Crystal; Symmetry; Method; Result; experiment
Tm4LuOsTe4; P-1; r2SCAN+rVV10; "calculated density 9.36 g/cm^3; energy above the lowest-energy combination of other phases 0 meV atom⁻¹; DOS at EF 0.31 per eV per atom"; -
Ta24Os5Au3; P4/mmm; r2SCAN meta-GGA; "calculated density 17.93 g/cm^3; energy above the lowest-energy combination of other phases 158 meV atom⁻¹; cohesive energy per atom 7.69 eV per atom; DOS at EF 0.71 per eV per atom"; -
neodymium chromite (NdCrO3); Pnma; r2SCAN+U; "calculated density 7.02 g/cm^3; energy above the lowest-energy combination of other phases -116 meV atom⁻¹"; density 7.088 g/cm³ (perovskite, from unit-cell volume)
CoBi3; P2/c; r2SCAN+rVV10; "calculated density 10.34 g/cm^3; energy above the lowest-energy combination of other phases 189 meV atom⁻¹; cohesive energy per atom 2.97 eV per atom; DOS at EF 0.53 per eV per atom"; -